Simulation summary

At the PBEsol level, N on O's site in bixbyite In2O3 [Ia-3] (neutral, 1 unpaired electron) shows a N–In distance (4th nearest In atom) of 2.34 angstrom and a bond-stretching force constant k between N and its 4th closest In atom of 0.7 eV/Å².